Relaxed structures from a DFT study of N on C's site next to Ti on Si's site in SiC (P63mc)

They can include metastable forms and reference structures, such as a clean host or a free molecule. Learned potentials proposed many of the starting structures, and made any amorphous part.

A periodic cell (C199NSi199Ti, charge +1), relaxed in r2SCAN:
400
Lattice="15.3894 0 0 -7.6947 13.3276 0 0 0 20.1543" pbc="T T T"
Si 0 0.001 0
Si 3.078 0 -0.002
Si 6.155 0 -0.002
Si 9.233 0 -0.001
Si 12.311 0.001 0.001
Si -1.539 2.666 0
Si 1.539 2.666 -0.001
Si 4.617 2.666 -0.002
Si 7.694 2.666 -0.001
Si 10.773 2.665 0.001
Si -3.077 5.331 0
Si 0 5.331 -0.001
Si 3.078 5.332 -0.002
Si 6.156 5.331 -0.002
Si 9.234 5.331 -0.001
Si -4.617 7.997 -0.002
Si -1.539 7.997 -0.002
Si 1.539 7.997 -0.002
Si 4.617 7.997 -0.002
Si 7.695 7.997 -0.001
Si -6.156 10.663 -0.002
Si -3.078 10.663 -0.002
Si 0 10.662 -0.002
Si 3.077 10.662 -0.001
Si 6.156 10.663 -0.001
C 0.001 0.002 1.891
C 3.078 0.001 1.889
C 6.156 0 1.888
C 9.234 0 1.889
C 12.312 0.003 1.893
C -1.537 2.667 1.893
C 1.539 2.666 1.891
C 4.617 2.666 1.889
C 7.696 2.666 1.889
C 10.775 2.665 1.893
C -3.076 5.331 1.891
C 0 5.331 1.891
C 3.079 5.332 1.889
C 6.157 5.332 1.888
C 9.235 5.332 1.889
C -4.616 7.997 1.888
C -1.538 7.997 1.889
C 1.539 7.997 1.889
C 4.618 7.998 1.888
C 7.695 7.997 1.889
C -6.155 10.663 1.888
C -3.078 10.663 1.888
C 0 10.663 1.888
C 3.078 10.663 1.889
C 6.156 10.663 1.889
Si 0 1.779 2.52
Si 3.08 1.777 2.516
Si 6.157 1.777 2.517
Si 9.234 1.777 2.517
Si 12.315 1.78 2.523
Si -1.538 4.442 2.52
Si 1.541 4.444 2.516
Si 4.619 4.443 2.516
Si 7.696 4.443 2.517
Si 10.773 4.443 2.518
Si -3.078 7.11 2.516
Si 0.001 7.11 2.516
Si 3.079 7.11 2.516
Si 6.157 7.109 2.517
Si 9.234 7.109 2.518
Si -4.616 9.774 2.517
Si -1.539 9.775 2.517
Si 1.539 9.775 2.517
Si 4.617 9.775 2.517
Si 7.695 9.774 2.518
Si -6.154 12.439 2.516
Si -3.077 12.439 2.517
Si 0 12.44 2.517
Si 3.078 12.44 2.517
Si 6.156 12.439 2.518
C 0.002 1.78 4.425
C 3.08 1.778 4.416
C 6.158 1.777 4.413
C 9.235 1.777 4.414
C 12.32 1.782 4.43
C -1.536 4.443 4.425
C 1.543 4.445 4.415
C 4.62 4.444 4.414
C 7.697 4.443 4.415
C 10.774 4.443 4.415
C -3.077 7.11 4.414
C 0.002 7.11 4.416
C 3.08 7.11 4.414
C 6.157 7.109 4.414
C 9.235 7.109 4.415
C -4.616 9.774 4.414
C -1.539 9.774 4.415
C 1.539 9.776 4.413
C 4.618 9.776 4.415
C 7.695 9.775 4.415
C -6.154 12.44 4.414
C -3.077 12.44 4.415
C 0 12.44 4.414
C 3.078 12.441 4.414
C 6.157 12.44 4.415
Si 3.08 -0.001 5.034
Si 6.157 0 5.036
Si 9.233 0 5.036
Si 1.546 2.668 5.029
Si 4.622 2.667 5.033
Si 7.696 2.666 5.035
Si 10.77 2.667 5.034
Si -3.08 5.336 5.032
Si 0.006 5.336 5.029
Si 3.084 5.335 5.032
Si 6.159 5.333 5.035
Si 9.234 5.332 5.036
Si -4.617 7.998 5.035
Si -1.539 7.999 5.034
Si 1.542 8.001 5.033
Si 4.62 7.999 5.035
Si 7.696 7.998 5.036
Si -6.155 10.662 5.035
Si -3.078 10.662 5.036
Si 0 10.663 5.036
Si 3.079 10.663 5.035
Si 6.157 10.662 5.036
Si -7.692 13.324 5.032
Si 4.616 13.326 5.034
Si -1.531 2.671 5.05
C 3.078 0.002 6.927
C 6.155 0 6.927
C 9.232 -0.001 6.927
C 12.307 -0.001 6.924
C 1.551 2.67 6.932
C 4.623 2.666 6.924
C 7.695 2.665 6.925
C 10.769 2.663 6.924
C -3.078 5.337 6.923
C 0.01 5.34 6.932
C 3.085 5.336 6.925
C 6.159 5.332 6.926
C 9.235 5.331 6.928
C -4.616 7.999 6.925
C -1.538 7.996 6.927
C 1.542 8.002 6.924
C 4.619 8 6.926
C 7.696 7.998 6.927
C -6.154 10.662 6.925
C -3.078 10.662 6.927
C -0.001 10.662 6.927
C 3.077 10.664 6.925
C 6.157 10.664 6.928
C -7.69 13.325 6.923
C -1.519 2.677 6.994
Si 1.54 0.885 7.549
Si 0.047 3.581 7.521
Si 3.099 3.562 7.549
Si -1.542 6.223 7.549
Si 1.556 6.234 7.549
Si 4.619 0.889 7.555
Si 7.693 0.888 7.557
Si 10.768 0.886 7.557
Si 13.85 0.858 7.551
Si 6.161 3.556 7.555
Si 9.229 3.555 7.558
Si 12.284 3.569 7.551
Si 4.626 6.225 7.555
Si 7.697 6.222 7.557
Si 10.769 6.226 7.557
Si -3.079 8.886 7.556
Si 0.001 8.888 7.555
Si 3.082 8.889 7.555
Si 6.158 8.886 7.557
Si 9.234 8.886 7.556
Si -4.617 11.55 7.556
Si 4.615 11.547 7.558
Si 7.698 11.545 7.557
Si -1.539 11.551 7.557
Si 1.538 11.55 7.557
C 13.84 0.781 9.428
C 1.521 0.912 9.448
N 0.165 3.65 9.388
C 3.096 3.565 9.447
C 12.213 3.599 9.428
C -1.528 6.193 9.448
C 1.557 6.231 9.447
C 4.613 0.891 9.452
C 7.689 0.887 9.454
C 10.763 0.884 9.454
C 6.154 3.557 9.452
C 9.213 3.553 9.454
C 4.624 6.224 9.451
C 7.696 6.222 9.453
C 10.766 6.233 9.454
C -3.076 8.881 9.453
C 0 8.882 9.452
C 3.079 8.883 9.452
C 6.158 8.885 9.453
C 9.234 8.886 9.453
C -1.541 11.55 9.453
C 1.534 11.546 9.454
C 4.606 11.534 9.454
C 7.703 11.539 9.454
C -4.62 11.555 9.453
Ti -1.509 2.683 9.992
Si 3.078 0.003 10.078
Si 1.597 2.674 10.071
Si 4.63 2.664 10.079
Si 7.684 2.663 10.08
Si 10.737 2.657 10.085
Si 3.097 5.342 10.08
Si 6.16 5.333 10.078
Si 9.229 5.332 10.079
Si 12.293 5.347 10.087
Si 0.036 5.377 10.071
Si -4.62 8.003 10.08
Si -1.537 7.996 10.078
Si 1.544 8.009 10.079
Si 4.621 8 10.078
Si 7.696 7.997 10.078
Si -6.152 10.656 10.08
Si -3.078 10.663 10.078
Si -0.004 10.661 10.078
Si 3.07 10.655 10.08
Si 6.154 10.658 10.079
Si -1.542 13.325 10.078
Si 1.528 13.322 10.079
Si 4.591 13.302 10.085
Si 7.699 13.305 10.087
C 1.527 2.675 11.943
C 0.002 5.316 11.943
C 3.073 0.001 11.963
C 6.152 -0.001 11.966
C 4.615 2.666 11.965
C 7.689 2.664 11.968
C 10.763 2.663 11.969
C 13.844 2.662 12.007
C 3.08 5.333 11.964
C 6.156 5.331 11.966
C 9.232 5.331 11.966
C 12.307 5.333 11.968
C -4.619 7.998 11.968
C -1.541 7.992 11.963
C 1.538 7.995 11.965
C 4.617 7.997 11.966
C 7.694 7.997 11.966
C -6.156 10.661 11.968
C -3.08 10.661 11.965
C -0.003 10.66 11.966
C 3.073 10.658 11.968
C 6.154 10.661 11.966
C 1.534 13.325 11.967
C 4.609 13.321 11.969
C 7.694 13.323 11.968
Si -0.002 1.768 12.599
Si 3.079 1.776 12.593
Si 6.153 1.775 12.6
Si 9.224 1.773 12.602
Si 12.296 1.768 12.601
Si -1.548 4.446 12.599
Si 1.545 4.446 12.598
Si 4.62 4.444 12.599
Si 7.693 4.442 12.599
Si 10.766 4.441 12.601
Si -3.083 7.111 12.602
Si -0.001 7.11 12.593
Si 3.08 7.111 12.599
Si 6.156 7.109 12.599
Si 9.232 7.108 12.599
Si -4.618 9.773 12.601
Si -1.541 9.773 12.598
Si 1.535 9.773 12.6
Si 4.615 9.773 12.599
Si 7.693 9.772 12.599
Si -6.156 12.434 12.602
Si -3.08 12.438 12.598
Si -0.005 12.437 12.599
Si 3.07 12.433 12.602
Si 6.151 12.434 12.601
C 0.003 1.775 14.492
C 3.073 1.779 14.486
C 6.153 1.776 14.493
C 9.229 1.775 14.495
C 12.305 1.774 14.495
C -1.539 4.447 14.492
C 1.537 4.442 14.488
C 4.616 4.443 14.492
C 7.693 4.442 14.493
C 10.771 4.441 14.493
C -3.08 7.108 14.493
C -0.001 7.103 14.486
C 3.077 7.108 14.492
C 6.155 7.108 14.492
C 9.232 7.107 14.493
C -4.618 9.773 14.494
C -1.541 9.772 14.491
C 1.536 9.772 14.493
C 4.615 9.773 14.493
C 7.693 9.773 14.493
C -6.157 12.438 14.493
C -3.081 12.439 14.491
C -0.003 12.438 14.493
C 3.074 12.437 14.495
C 6.154 12.439 14.493
Si 3.076 -0.001 15.115
Si 6.153 -0.001 15.117
Si 1.538 2.666 15.117
Si 4.615 2.666 15.115
Si 7.692 2.665 15.118
Si 10.768 2.664 15.119
Si 13.848 2.664 15.112
Si -0.001 5.331 15.117
Si 3.078 5.332 15.116
Si 6.156 5.332 15.117
Si 9.232 5.331 15.118
Si 12.308 5.332 15.118
Si -1.541 7.995 15.115
Si 1.538 7.995 15.115
Si 4.617 7.997 15.117
Si 7.694 7.996 15.117
Si 10.77 7.997 15.118
Si -3.08 10.661 15.117
Si -0.002 10.661 15.117
Si 3.076 10.66 15.118
Si 6.154 10.661 15.118
Si 9.232 10.66 15.118
Si 1.535 13.326 15.119
Si 4.613 13.325 15.119
Si 7.694 13.325 15.118
C -0.001 0 17.005
C 3.077 0.001 17.003
C 6.154 0 17.005
C 9.232 -0.001 17.006
C 12.31 -0.001 17.006
C -1.54 2.665 17.002
C 1.538 2.666 17.004
C 4.615 2.665 17.003
C 7.693 2.665 17.006
C 10.771 2.665 17.006
C -3.079 5.33 17.005
C 0 5.33 17.004
C 3.077 5.331 17.004
C 6.155 5.331 17.005
C 9.233 5.331 17.006
C -4.618 7.996 17.006
C -1.539 7.995 17.003
C 1.537 7.995 17.003
C 4.616 7.996 17.005
C 7.694 7.996 17.005
C -6.157 10.662 17.006
C -3.079 10.662 17.004
C -0.001 10.662 17.005
C 3.077 10.661 17.006
C 6.155 10.662 17.006
Si 1.538 0.889 17.635
Si 4.616 0.889 17.635
Si 7.693 0.888 17.636
Si 10.771 0.888 17.637
Si 13.849 0.889 17.635
Si -0.002 3.554 17.635
Si 3.077 3.554 17.635
Si 6.155 3.554 17.635
Si 9.232 3.554 17.637
Si 12.31 3.553 17.635
Si -1.54 6.219 17.635
Si 1.538 6.219 17.635
Si 4.616 6.22 17.635
Si 7.694 6.22 17.636
Si 10.772 6.219 17.636
Si -3.078 8.885 17.635
Si -0.001 8.885 17.635
Si 3.077 8.885 17.635
Si 6.155 8.885 17.636
Si 9.233 8.885 17.636
Si -4.618 11.551 17.635
Si -1.54 11.55 17.636
Si 1.538 11.55 17.636
Si 4.616 11.55 17.637
Si 7.694 11.55 17.636
C 1.539 0.889 19.531
C 4.616 0.889 19.53
C 7.694 0.889 19.531
C 10.772 0.889 19.532
C 13.85 0.89 19.532
C 0 3.554 19.531
C 3.077 3.554 19.531
C 6.155 3.554 19.531
C 9.234 3.554 19.533
C 12.312 3.554 19.532
C -1.539 6.22 19.531
C 1.539 6.22 19.531
C 4.617 6.22 19.53
C 7.695 6.22 19.531
C 10.773 6.219 19.532
C -3.078 8.885 19.53
C 0 8.885 19.53
C 3.077 8.885 19.531
C 6.156 8.886 19.531
C 9.234 8.885 19.531
C -4.617 11.551 19.53
C -1.539 11.551 19.53
C 1.538 11.551 19.531
C 4.617 11.552 19.533
C 7.694 11.552 19.532

A periodic cell (C199NSi199Ti, net moment 1 μB), relaxed in r2SCAN:
400
Lattice="15.3894 0 0 -7.6947 13.3276 0 0 0 20.1543" pbc="T T T"
Si 3.078 0.003 -0.001
Si 6.155 0 0
Si 9.232 0 -0.001
Si 1.537 2.665 0.001
Si 4.616 2.664 -0.002
Si 7.693 2.664 -0.001
Si 10.771 2.665 -0.002
Si -0.002 5.33 0
Si 3.075 5.329 -0.001
Si -1.541 7.996 0.001
Si 1.535 7.996 -0.001
Si -3.076 10.662 -0.001
Si -0.002 10.662 -0.002
Si 9.226 10.658 0.033
C 3.083 0.004 1.88
C 6.155 0 1.889
C 9.233 0 1.888
C 12.31 -0.001 1.889
C 15.378 0.008 1.877
C 1.537 2.664 1.891
C 4.617 2.665 1.886
C 7.694 2.665 1.888
C 10.771 2.665 1.888
C 13.846 2.667 1.885
C -0.003 5.33 1.889
C 3.075 5.329 1.888
C 6.152 5.325 1.885
C 9.232 5.331 1.888
C 12.31 5.327 1.885
C -1.541 7.996 1.891
C 1.535 7.996 1.888
C 4.61 7.993 1.887
C 7.684 7.984 1.89
C 10.774 7.983 1.877
C -3.072 10.665 1.88
C -0.001 10.663 1.886
C 3.07 10.663 1.885
C 6.14 10.659 1.89
C 9.213 10.65 1.98
Si -0.007 1.784 2.522
Si 3.08 1.781 2.524
Si 6.155 1.776 2.52
Si 9.233 1.777 2.519
Si 12.31 1.778 2.518
Si -1.542 4.441 2.52
Si 1.536 4.441 2.521
Si 4.613 4.439 2.518
Si 7.693 4.44 2.518
Si 10.772 4.442 2.518
Si -3.076 7.099 2.522
Si -0.003 7.106 2.521
Si 3.07 7.104 2.518
Si 6.141 7.093 2.514
Si 9.236 7.107 2.513
Si -4.577 9.747 2.527
Si 7.638 9.741 2.503
Si -1.535 9.774 2.524
Si 1.534 9.773 2.518
Si 4.596 9.768 2.514
Si -3.08 12.438 2.521
Si -0.001 12.439 2.52
Si 3.075 12.439 2.518
Si 6.156 12.442 2.513
Si -6.16 12.487 2.527
N 7.482 9.65 4.325
C -0.02 1.806 4.416
C 3.094 1.805 4.417
C 6.158 1.78 4.416
C 9.234 1.778 4.414
C 12.312 1.773 4.414
C -1.541 4.442 4.415
C 1.537 4.445 4.415
C 4.616 4.447 4.413
C 7.694 4.445 4.414
C 10.769 4.446 4.414
C -3.063 7.077 4.416
C 0.001 7.106 4.415
C 3.07 7.104 4.413
C 6.136 7.091 4.409
C 9.221 7.137 4.41
C -4.459 9.676 4.371
C -1.507 9.774 4.417
C 1.542 9.772 4.413
C 4.592 9.766 4.409
C -3.078 12.44 4.415
C 0.004 12.441 4.416
C 3.079 12.438 4.414
C 6.174 12.414 4.41
C -6.161 12.626 4.371
Ti -6.146 10.669 4.845
Si -0.003 0.037 5.047
Si 3.087 0.029 5.043
Si 6.157 0.001 5.039
Si 9.235 0.002 5.039
Si -1.546 2.676 5.042
Si 1.538 2.67 5.038
Si 4.623 2.676 5.041
Si 7.696 2.666 5.039
Si 10.771 2.665 5.039
Si -3.073 5.321 5.042
Si -0.002 5.33 5.039
Si 3.074 5.329 5.039
Si 6.15 5.321 5.039
Si 9.229 5.338 5.038
Si -4.587 7.976 5.047
Si -1.536 7.994 5.038
Si 1.535 7.995 5.039
Si 4.601 7.987 5.039
Si 7.654 7.97 5.028
Si 6.113 10.64 5.028
Si -3.049 10.656 5.043
Si 0.012 10.663 5.041
Si 3.066 10.662 5.039
Si 4.62 13.321 5.038
C -0.002 0.005 6.933
C 3.084 0.008 6.931
C 6.159 0.002 6.929
C 9.236 0.001 6.927
C -1.542 2.667 6.931
C 1.539 2.667 6.928
C 4.622 2.67 6.93
C 7.697 2.668 6.927
C 10.774 2.667 6.928
C -3.078 5.329 6.931
C -0.001 5.331 6.928
C 3.077 5.331 6.927
C 6.157 5.334 6.927
C 9.234 5.336 6.925
C -4.614 7.993 6.932
C -1.538 7.997 6.928
C 1.538 7.997 6.927
C 4.614 7.995 6.926
C 7.691 8.014 6.903
C -3.068 10.664 6.931
C 0.006 10.664 6.93
C 3.08 10.662 6.927
C 6.168 10.651 6.903
C 4.621 13.326 6.925
C -6.145 10.67 6.977
Si 7.696 6.227 7.55
Si 9.238 8.911 7.547
Si 4.623 11.549 7.55
Si 7.718 11.543 7.547
Si 1.542 0.888 7.559
Si 4.619 0.891 7.561
Si 7.696 0.89 7.559
Si 10.775 0.889 7.557
Si 13.854 0.89 7.562
Si 0 3.554 7.559
Si 3.079 3.554 7.559
Si 6.158 3.556 7.561
Si 9.235 3.557 7.557
Si 12.312 3.555 7.562
Si -1.539 6.22 7.559
Si 1.538 6.219 7.558
Si 4.615 6.219 7.558
Si 10.775 6.222 7.562
Si -3.077 8.888 7.559
Si 0 8.887 7.559
Si 3.076 8.885 7.558
Si 6.154 8.884 7.555
Si -4.621 11.548 7.554
Si -1.536 11.552 7.561
Si 1.542 11.552 7.561
C 7.696 6.226 9.446
C 6.158 8.887 9.449
C 4.622 11.549 9.446
C 1.541 0.889 9.456
C 4.621 0.893 9.457
C 7.698 0.891 9.454
C 10.775 0.889 9.453
C 13.85 0.891 9.456
C 0.001 3.555 9.455
C 3.079 3.555 9.455
C 6.158 3.557 9.455
C 9.235 3.556 9.453
C 12.312 3.555 9.457
C -1.538 6.221 9.455
C 1.539 6.22 9.454
C 4.617 6.221 9.453
C 10.775 6.219 9.456
C -3.077 8.887 9.456
C 0.001 8.886 9.454
C 3.079 8.885 9.453
C 9.235 8.879 9.454
C -4.604 11.558 9.462
C -1.534 11.553 9.456
C 1.542 11.552 9.455
C 7.69 11.556 9.454
Si 0.001 0 10.077
Si 3.083 0 10.079
Si 6.158 0.002 10.078
Si 9.236 0.001 10.077
Si 12.314 0 10.074
Si -1.538 2.666 10.078
Si 1.54 2.665 10.077
Si 4.619 2.667 10.078
Si 7.697 2.667 10.077
Si 10.774 2.667 10.077
Si -3.077 5.332 10.078
Si 0 5.332 10.077
Si 3.078 5.331 10.077
Si 6.158 5.334 10.074
Si 9.235 5.334 10.074
Si -4.617 7.998 10.077
Si -1.539 7.999 10.077
Si 1.539 7.997 10.077
Si 4.619 7.998 10.075
Si 7.7 8 10.075
Si -6.152 10.665 10.065
Si -3.076 10.667 10.079
Si 0.002 10.663 10.078
Si 3.081 10.663 10.074
Si 6.161 10.665 10.075
C 0.001 0.001 11.968
C 3.079 0.003 11.97
C 6.157 0.001 11.968
C 9.235 0.001 11.966
C 12.312 -0.001 11.965
C -1.538 2.666 11.968
C 1.54 2.666 11.968
C 4.618 2.667 11.967
C 7.696 2.667 11.966
C 10.773 2.666 11.966
C -3.077 5.332 11.968
C 0.001 5.332 11.967
C 3.078 5.332 11.966
C 6.157 5.333 11.964
C 9.233 5.333 11.965
C -4.616 7.997 11.968
C -1.538 7.997 11.968
C 1.54 7.997 11.966
C 4.618 7.998 11.965
C 7.695 7.998 11.966
C -6.154 10.663 11.963
C -3.075 10.662 11.97
C 0.002 10.663 11.967
C 3.08 10.663 11.964
C 6.156 10.662 11.966
Si 0.001 1.777 12.598
Si 3.078 1.778 12.598
Si 6.156 1.778 12.596
Si 9.234 1.778 12.596
Si 12.312 1.777 12.595
Si -1.538 4.443 12.597
Si 1.539 4.443 12.596
Si 4.618 4.444 12.595
Si 7.695 4.444 12.595
Si 10.773 4.444 12.595
Si -3.078 7.11 12.597
Si 0 7.109 12.596
Si 3.079 7.109 12.595
Si 6.157 7.11 12.596
Si 9.234 7.11 12.596
Si -4.617 9.775 12.596
Si -1.538 9.774 12.598
Si 1.54 9.774 12.595
Si 4.619 9.774 12.596
Si 7.697 9.776 12.595
Si -6.154 12.439 12.596
Si -3.078 12.44 12.598
Si 0.001 12.44 12.596
Si 3.079 12.439 12.595
Si 6.158 12.439 12.596
C 0 1.777 14.494
C 3.078 1.777 14.495
C 6.156 1.778 14.492
C 9.233 1.777 14.492
C 12.311 1.777 14.491
C -1.539 4.443 14.492
C 1.539 4.443 14.493
C 4.617 4.443 14.492
C 7.694 4.443 14.491
C 10.772 4.443 14.491
C -3.079 7.109 14.494
C 0 7.108 14.492
C 3.078 7.108 14.492
C 6.156 7.109 14.493
C 9.233 7.109 14.493
C -4.618 9.774 14.494
C -1.539 9.774 14.495
C 1.539 9.774 14.492
C 4.617 9.774 14.493
C 7.695 9.774 14.493
C -6.156 12.439 14.494
C -3.078 12.44 14.494
C 0 12.439 14.492
C 3.078 12.439 14.491
C 6.156 12.439 14.493
Si 0 -0.001 15.116
Si 3.078 -0.001 15.117
Si 6.156 0 15.115
Si 9.233 0 15.114
Si 12.311 0 15.114
Si -1.539 2.666 15.114
Si 1.539 2.666 15.116
Si 4.617 2.666 15.115
Si 7.694 2.666 15.114
Si 10.772 2.666 15.113
Si -3.078 5.331 15.114
Si 0 5.331 15.115
Si 3.078 5.331 15.114
Si 6.156 5.331 15.114
Si 9.233 5.331 15.114
Si -4.618 7.998 15.116
Si -1.539 7.997 15.116
Si 1.539 7.997 15.114
Si 4.617 7.997 15.114
Si 7.695 7.998 15.116
Si -6.156 10.662 15.117
Si -3.079 10.663 15.117
Si 0 10.662 15.115
Si 3.078 10.662 15.114
Si 6.157 10.663 15.116
C 6.155 0 17.004
C 9.233 0 17.004
C 12.31 0 17.003
C -1.54 2.665 17.003
C 1.538 2.665 17.005
C 4.616 2.665 17.004
C 7.694 2.665 17.004
C 10.771 2.665 17.003
C -3.079 5.331 17.003
C -0.001 5.331 17.005
C 3.077 5.331 17.004
C 6.155 5.331 17.004
C 9.232 5.33 17.003
C -1.54 7.996 17.005
C 1.538 7.996 17.004
C 4.615 7.996 17.004
C 7.694 7.997 17.008
C 10.77 7.997 17.008
C -3.081 10.663 17.009
C -0.001 10.662 17.004
C 3.077 10.662 17.004
C 6.156 10.662 17.008
C 9.232 10.661 17.009
C -4.618 13.325 17.009
C 7.694 13.326 17.008
Si 1.538 0.889 17.636
Si 4.617 0.888 17.634
Si 7.694 0.888 17.634
Si 10.771 0.888 17.633
Si 13.848 0.889 17.633
Si -0.001 3.554 17.635
Si 3.077 3.553 17.635
Si 6.155 3.553 17.633
Si 9.233 3.553 17.633
Si 12.31 3.554 17.633
Si -1.54 6.219 17.635
Si 1.537 6.219 17.634
Si 4.615 6.218 17.633
Si 7.694 6.218 17.633
Si 10.771 6.218 17.633
Si -3.078 8.885 17.636
Si -0.002 8.885 17.635
Si 3.076 8.885 17.633
Si 6.154 8.884 17.634
Si 9.232 8.887 17.641
Si -4.622 11.548 17.644
Si 7.696 11.549 17.641
Si -1.54 11.551 17.634
Si 1.537 11.551 17.633
Si 4.615 11.551 17.633
C 1.537 0.888 19.53
C 4.617 0.888 19.528
C 7.694 0.888 19.53
C 10.771 0.888 19.53
C 13.846 0.889 19.526
C -0.002 3.553 19.531
C 3.076 3.553 19.531
C 6.155 3.552 19.528
C 9.232 3.553 19.53
C 12.309 3.553 19.528
C -1.541 6.219 19.531
C 1.537 6.219 19.531
C 4.614 6.218 19.529
C 7.693 6.217 19.53
C 10.771 6.216 19.526
C -3.079 8.884 19.53
C -0.002 8.885 19.531
C 3.075 8.885 19.529
C 6.152 8.883 19.531
C 9.23 8.887 19.545
C -4.626 11.546 19.549
C 7.694 11.548 19.545
C -1.54 11.551 19.528
C 1.537 11.551 19.528
C 4.614 11.551 19.53
Si 7.69 7.992 20.149
Si 6.149 10.661 20.149
Si 12.309 0.001 20.152
Si 15.384 0.005 20.15
Si 13.848 2.666 20.152
Si 6.153 5.327 20.15
Si 9.233 5.329 20.152
Si 12.31 5.329 20.152
Si 4.611 7.994 20.15
Si 10.774 7.99 20.15
Si 3.073 10.662 20.15
